* Ni3SnPbS2 in R-3m: DFT-LDA density of states N(E) averaged over approximately E<sub>F</sub> ± 0.2 eV 0.522 states/eV per atom
* Hf2ZrTiO8 in C222: r2SCAN meta-GGA (remark: doubtful) hole effective mass (harmonic mean over directions) 2.923 mₑ
* Re2FeB2 in P4/mbm: DFT (PBEsol) atomic volume 9.8 A^3/atom
* monoclinic LiCuO<sub>2</sub> in C2/m, no. 12, at 5 GPa: PET-OMAD-S+D3(BJ) (machine-learned potential) (remark: without LO-TO splitting) highest phonon wavenumber at q = 0 (without LO–TO splitting) 656 cm⁻¹
* orthorhombic rhenium tetraboride in Immm, no. 71, +2.25% (010) biaxial strain: DFT (PBE) atomic volume 8.7 A^3/atom
* Al2AsSb in R3m, +3% shear strain between [1-100] and [0001]: DFT-LDA average distance from each atom to its closest neighbor 2.500 angstrom, distance from aluminum to the closest atom in its first coordination shell 2.450 angstrom, maximum distance from Al to its first-shell neighbors 2.646 angstrom
* hexagonal Ru<sub>2</sub>B<sub>3</sub> in P6<sub>3</sub>/mmc, no. 194, +1% (10-10) biaxial strain: r2SCAN meta-GGA computed energy band gap 0.00 eV
* orthorhombic LaYFe<sub>2</sub>O<sub>6</sub> in Pmc2<sub>1</sub>, no. 26: r2SCAN meta-GGA highest spin moment of any atom 4.000 Bohr magnetons